First-principles data

the sodium terbium zirconium selenide Na$_{2}$Tb$_{2}$ZrSe$_{6}$ [No. 12] was studied in r²SCAN+rVV10, where its electron density of states mass equals 1.4 m_e, its effective density of conduction states at 300 K equals 4.2e+19 per cm³, its distance to the next conduction band equals 0.26 eV, its hole mass equals 0.64 m_e, its hole density of states mass equals 1.2 m_e and its effective density of valence states at 300 K equals 3.4e+19 per cm³.
Br$_{2}$Cu$_{2}$P$_{8}$Se$_{3}$ [No. 57] was studied in hybrid DFT (HSE06), where its theoretical band gap equals 2.2 eV.
intermetallic Hf$_{5}$Au$_{3}$ [No. 123] was studied in DFT (r2SCAN), where its bulk modulus equals 145 GPa.
As$_{3}$NS$_{3}$Sc$_{8}$ [No. 166] was studied in DFT (r2SCAN), where its energy of formation equals -1.7 eV per atom.
the cesium palladium rhodium fluoride CsPdRhF$_{6}$ [No. 74] was studied in hybrid DFT (HSE06), where its theoretical least direct gap equals 3.11 eV.
Within r²SCAN+rVV10, pentaerythritol (C$_{5}$H$_{12}$O$_{4}$) is found to have an electrons per atom (filled shells, C 2p) of 2.8, a band centre from the valence band top (filled shells, C 2p) of -4.62 eV, an electrons per atom (filled shells, H 1s) of 0.7, a band centre from the valence band top (filled shells, H 1s) of -5.39 eV, an electrons per atom (filled shells, O 2p) of 4.8 and a band centre from the valence band top (filled shells, O 2p) of -3.40 eV.
Within DFT (r2SCAN), intermetallic CaCuZn$_{2}$ [No. 160] is found to have an interband ε2 (3 eV) of 3.2 and an interband ε2 (5 eV) of 5.4.
intermetallic Y$_{2}$PtIn$_{8}$ [No. 123] was studied in DFT (r2SCAN), where its plasma frequency equals 4.80 eV, its rms Fermi velocity equals 7.61 ×10⁵ m/s, its resistivity times mean free path equals 17.3 ×10⁻¹⁶ Ω m², its lowest plasma frequency equals 3.48 eV, its highest plasma frequency equals 5.34 eV and its resistivity times mean free path along best axis equals 14.3 ×10⁻¹⁶ Ω m².
Within DFT (r2SCAN), LaCu2AsN [Cmcm] is found to have a nearest neighbours (Cu–N) of 1.98 Å, a nearest neighbours (Cu–As) of 2.45 Å and a nearest neighbours (La–N) of 2.62 Å.
Within DFT (r2SCAN), ordered AuGa$_{0.5}$Al$_{0.5}$ [No. 160] is found to have an interband ε2 (3 eV) of 10 and an interband ε2 (5 eV) of 3.6.
Within r²SCAN+rVV10, C17H14O4 [P-1] is found to have a mean electron mass of 2.60 electron masses.
Within DFT (r2SCAN), AgBiF$_{2}$Se [No. 63] is found to have a distance to the next valence band of 0.55 eV.